HSE06 on r2SCAN geometries gives Ge (Fd-3m) doped with 1.56 at.% substitutional As (6.8×10²⁰ cm⁻³) (periodic array of neutral dopants, at the undoped r2SCAN lattice, no spin-orbit coupling, conduction band edge taken at L) (remark: not checked against measurements) a Fermi energy measured from the bottom of the conduction band for rigid filling of the undoped host bands with as many electrons of 0.401 eV and a rigid-band DOS at E<sub>F</sub> of the host at the same n-type carrier concentration of 4.5e+21 per eV per cm³. HSE06 on r2SCAN geometries predicts that β-Ga<sub>2</sub>O<sub>3</sub> (C2/m) with substitutional Si_Ga at a concentration of 3.2×10²¹ cm⁻³ (8.33% of Ga sites) (periodic array of neutral dopants, site beside 4 O, at the undoped r2SCAN lattice, no spin-orbit coupling) (remark: not checked against measurements) has a Fermi energy measured from the bottom of the conduction band in the dopant-free host with as many added electrons and a uniform neutralizing background of 2.039 eV. DFT (r2SCAN) gives InGaZnO4 (R3m) with Ge on 25% of the Zn sites (3.1×10²¹ cm⁻³) (crystal with Ga and Zn in separate layers, periodic array of neutral dopants, at the undoped r2SCAN lattice, no spin-orbit coupling) (remark: not checked against measurements) a Fermi energy measured from the bottom of the conduction band in the dopant-free host with as many added electrons and a uniform neutralizing background of 2.722 eV. LAK on r2SCAN geometries gives 3C-SiC:As (F-43m, [As] = 3.0×10²¹ cm⁻³, 6.25% of Si sites) (periodic array of neutral dopants, at the undoped r2SCAN lattice, no spin-orbit coupling) (remark: not checked against measurements) an electron Fermi energy referenced to the conduction band edge of 0.914 eV. HSE06 on r2SCAN geometries gives In<sub>2</sub>O<sub>3</sub> (space group Ia-3) with 6.25% of the In atoms replaced by Hf (1.9×10²¹ cm⁻³) (periodic array of neutral dopants, site beside 6 O, at the undoped r2SCAN lattice, site symmetry 2, no spin-orbit coupling) (remark: not checked against measurements; another form is close in energy, and other methods may prefer it) a Fermi energy measured from the bottom of the conduction band in the dopant-free host with as many added electrons and a uniform neutralizing background of 1.774 eV. HSE06 on r2SCAN geometries predicts that SnO<sub>2</sub>:F (P42/mnm, 3.12% of the O sublattice, [F] = 1.7×10²¹ cm⁻³) (periodic array of neutral dopants, at the undoped r2SCAN lattice, no spin-orbit coupling) (remark: not checked against measurements) has a Fermi energy measured from the bottom of the conduction band for rigid filling of the undoped host bands with as many electrons of 1.620 eV and a rigid-band DOS at E<sub>F</sub> of the host at the same n-type carrier concentration of 2.1e+21 per eV per cm³. HSE06 on r2SCAN geometries predicts that 4H-SiC:Sb (P63mc, 1.56% of C sites, [Sb] = 7.6×10²⁰ cm⁻³) (periodic array of neutral dopants, site beside 4 Si (hexagonal), at the undoped r2SCAN lattice, site symmetry 3m, no spin-orbit coupling) (remark: not checked against measurements; another form is close in energy, and other methods may prefer it) has a Fermi energy measured from the bottom of the conduction band for rigid filling of the undoped host bands with as many electrons of 0.288 eV and a rigid-band DOS at E<sub>F</sub> of the host at the same n-type carrier concentration of 5.6e+21 per eV per cm³. TASK on r2SCAN geometries predicts that P-substituted SiGe (F-43m, 3.12% P occupancy on the Ge site, 7.3×10²⁰ cm⁻³) (ordered alloy, periodic array of neutral dopants, at the undoped r2SCAN lattice, no spin-orbit coupling) (remark: not checked against measurements) has a Fermi energy measured from the bottom of the conduction band in the dopant-free host with as many added electrons and a uniform neutralizing background of 0.239 eV.